DFT results

According to PBEsol on r2SCAN+rVV10 geometries, La/Sc co-substituted Sr₄Ti₃O₁₀ (Ruddlesden-Popper phase, 2 La replacing Sr and 2 Sc replacing Ti in 2 f.u.) (lowest arrangement found, stress-free, space group P1, the ideal Ruddlesden-Popper cell's axes a ≤ b) (remark: not checked against measurements; the Ruddlesden-Popper cell can't hold tilts that may lower it) has a mean Born effective charge of Sr along a of 2.41 e, a mean Born effective charge of Sr along b of 2.42 e, a mean Born effective charge of Sr along c of 2.86 e, a mean Born effective charge of La along a of 4.13 e, a mean Born effective charge of La along b of 4.23 e and a mean Born effective charge of La along c of 3.88 e.
At the PBEsol on r2SCAN+rVV10 geometries level, Ba-alloyed SrTiO₃ perovskite with 4 Ba on the Sr sublattice per 8 formula units (one quasi-random cell, (110) film at -2% biaxial strain, space group Ama2, pseudocubic axes a ≤ b) (remark: not checked against measurements; for one orientation of the dopants) shows a mean Born effective charge of Sr along a of 2.59 e, a mean Born effective charge of Sr along b of 2.59 e, a mean Born effective charge of Sr along c of 2.58 e, a mean Born effective charge of Ba along a of 2.79 e, a mean Born effective charge of Ba along b of 2.79 e and a mean Born effective charge of Ba along c of 2.77 e.